compound	symmetry	method	remark	formation energy [eV atom⁻¹]
IrCo₂Ni₈	C2/m	PBEsol	-	0.01
Ti₃MoAl₂	P-3m1	r2SCAN+rVV10	doubtful: it includes the strain energy of another functional's geometry	-0.42